Compound & Method & Computed excess of the least direct gap over the band gap by DD-RSH-CAM [eV] \\
\hline
chalcopyrite CdSb$_{2}$Si & DD-RSH-CAM with spin-orbit coupling & 0.00 \\